Calculations on a Li-for-C substitution in 4H-CSi (P6₃mc) (4H polytype, quasi-cubic (k) C site, charge +1, Li relaxed off the site, like an interstitial beside a vacancy, no free-carrier scattering, averaged over directions) with HSE06 (partly with r2SCAN force constants) + T-matrix and Boltzmann transport (remark: the same calculation in r2SCAN missed its lab check on dopants that give free carriers; the defect's scattering is probably a little low; from a small supercell, whose images affect the defect strongly) yield a κph (T = 300 K, n_def = 1 × 10¹⁷ cm⁻³) of 468 W/mK, a lattice thermal conductivity κL (300 K, 1e18 defects/cm³) of 444 W/mK, a lattice thermal conductivity κl (300 K, 1e19 defects/cm³) of 328 W/mK and a lattice heat conductivity for 1 × 10²⁰ defects per cubic centimetre at 300 K of 152 W/mK. Calculations on a Gd-for-Ga substitution in zinc indium gallium oxide (ZnInGaO₄) (R3m) (ordered model, neutral, 1e20 defects/cm³, averaged over directions) with HSE06 (partly with r2SCAN force constants) + T-matrix and Boltzmann transport (remark: the same calculation in r2SCAN missed its lab check; the real, disordered material conducts heat much less well) yield a κL (300 K, boundary MFP 20 nm) of 5.05 W/mK, a κL (300 K, boundary MFP 100 nm) of 8.39 W/mK and a κL (300 K, boundary MFP 1000 nm) of 13.7 W/mK.